First-principles data

[PBE] Cs2TlBi [Fm-3m]: theoretical density = 5.82 g cm⁻³, energy above the convex hull of competing phases = 162 meV per atom, E_coh per atom = 1.62 eV atom⁻¹
[rev-vdW-DF2] LaRuSi [P4/nmm]: theoretical density = 7.04 g cm⁻³, energy above the convex hull of competing phases = -34 meV per atom, total DOS at the Fermi energy = 0.75 per eV per atom
[r2SCAN] NbCoZnAl4 [P4/mmm], spin polarisation off: theoretical density = 5.16 g cm⁻³, E_coh per atom = 4.24 eV atom⁻¹, total DOS at the Fermi energy = 0.32 per eV per atom
[PBE] Cs4HfSe4 [P42/nmc], spin polarisation off: theoretical density = 4.24 g cm⁻³, E_coh per atom = 3.53 eV atom⁻¹
[r2SCAN] SrPdPb2Bi [I4mm]: theoretical density = 9.11 g cm⁻³, E_coh per atom = 3.23 eV atom⁻¹, total DOS at the Fermi energy = 0.285 per eV per atom
[r2SCAN+U] Rb2CaNiF6 [P4/mmm]: theoretical density = 4.08 g cm⁻³, energy above the convex hull of competing phases = 24 meV per atom
[r2SCAN] Zr3GeO8 [I-42m]: theoretical density = 5.97 g cm⁻³, energy above the convex hull of competing phases = 2 meV per atom, E_coh per atom = 6.91 eV atom⁻¹
[r2SCAN] GeS2 [I-42d]: theoretical density = 3.12 g cm⁻³, E_coh per atom = 3.66 eV atom⁻¹ [observed: GeS2 (phase not stated): density = 2.94 g/cm³ (287 K), cohesive energy = 3.63 eV per atom (heats of formation)]
[r2SCAN+rVV10] CsRaI3 [P63/mmc]: theoretical density = 5.19 g cm⁻³, E_coh per atom = 3.26 eV atom⁻¹
[r2SCAN] Nb2Be17 [R-3m]: theoretical density = 3.35 g cm⁻³, energy above the convex hull of competing phases = -35 meV per atom, E_coh per atom = 4.29 eV atom⁻¹, total DOS at the Fermi energy = 0.20 per eV per atom [observed: density = 3.28 g/cm³ (hexagonal, theoretical density)]
[r2SCAN] Na2CdSi [P63/mmc]: theoretical density = 3.37 g cm⁻³, energy above the convex hull of competing phases = -11 meV per atom, E_coh per atom = 2.07 eV atom⁻¹, total DOS at the Fermi energy = 0.07 per eV per atom
[PBE] Nb3Au2 [I4/mmm]: theoretical density = 12.46 g cm⁻³, energy above the convex hull of competing phases = -46 meV per atom, E_coh per atom = 5.58 eV atom⁻¹, total DOS at the Fermi energy = 0.72 per eV per atom
[r2SCAN+rVV10] RhTe [P63/mmc]: theoretical density = 9.69 g cm⁻³, E_coh per atom = 4.52 eV atom⁻¹, total DOS at the Fermi energy = 0.57 per eV per atom
[r2SCAN] AgInTe2 [P4/mmm]: theoretical density = 7.27 g cm⁻³, energy above the convex hull of competing phases = 144 meV per atom, E_coh per atom = 2.68 eV atom⁻¹, total DOS at the Fermi energy = 0.45 per eV per atom [observed: AgInTe2 (I-42d): cohesive energy = 2.68 eV per atom (heat of atomization); AgInTe2 (chalcopyrite, I-42d): density = 6.12 g/cm³ (X-ray)]
[r2SCAN] Ni2PdCl6 [P-3m1]: theoretical density = 3.73 g cm⁻³, energy above the convex hull of competing phases = 35 meV per atom, E_coh per atom = 3.26 eV atom⁻¹
[r2SCAN] Mn3CoRh2As3 [Amm2]: theoretical density = 8.35 g cm⁻³, energy above the convex hull of competing phases = 14 meV per atom, E_coh per atom = 4.21 eV atom⁻¹, total DOS at the Fermi energy = 0.57 per eV per atom